First-principles data

| Compound | Method | Remark | Harmonic free energy of adsorption at 10 Pa (200 °C) [eV] | Harmonic free energy of adsorption at 10 Pa (300 °C) [eV] | Harmonic free energy of adsorption at 10 Pa (400 °C) [eV] |
|---|---|---|---|---|---|
| CH3CCCCH adsorbed on Mo(110) | r²SCAN+rVV10//rev-vdW-DF2 | the same calculation in rev-vdW-DF2 missed its lab check on binding energies | -4.74 | -4.43 | -4.14 |
| SiH3OH adsorbed on the W(110) surface | optB88-vdW//rev-vdW-DF2 | the same calculation in rev-vdW-DF2 missed its lab check on binding energies; some starts fell apart, so it may be short-lived | -1.35 | -1.08 | -0.82 |